HSE gives Na2Sb2SeS3 (space group Pm) an a-axis lattice constant of 7.132 Å, a b of 3.980 Å, a c-axis lattice parameter of 7.199 Å, a mass density of 3.995 g/cm3 and a mean NN distance of 2.650 Å.